First-principles data

1. KNaLa2Ti4O12 (Imm2): SCAN (remark: doubtful: it includes the strain energy of another functional's geometry) ΔE_mix vs. Amm2 KLaTi2O6 and Amm2 NaLaTi2O6 0.635 meV/atom